Simulation summary

[r2SCAN meta-GGA] CdCu2S4Si (No. 121), at T = 600 K: lattice thermal conductivity within one 100 nm grain (a) = 1.4 W/(m K), lattice thermal conductivity within one 100 nm grain (b) = 1.4 W/(m K), lattice thermal conductivity within one 100 nm grain (c) = 1.0 W/(m K)
[r2SCAN+U] CaFe3O13P3 (No. 11), at T = 600 K: lattice thermal conductivity within one 100 nm grain (a) = 1.2 W/(m K), lattice thermal conductivity within one 100 nm grain (b) = 2.2 W/(m K), lattice thermal conductivity within one 100 nm grain (c) = 1.2 W/(m K)
[r2SCAN meta-GGA] Dy3GaO6 (Cmc21), at 300 K: lattice thermal conductivity within one 100 nm grain (a) = 3.3 W/(m K), lattice thermal conductivity within one 100 nm grain (b) = 3.0 W/(m K), lattice thermal conductivity within one 100 nm grain (c) = 4.3 W/(m K)
[r2SCAN meta-GGA] GeS6Si2 (No. 15), at T = 600 K: lattice thermal conductivity within one 100 nm grain (a) = 1.4 W/(m K), lattice thermal conductivity within one 100 nm grain (b) = 1.2 W/(m K), lattice thermal conductivity within one 100 nm grain (c) = 1.1 W/(m K)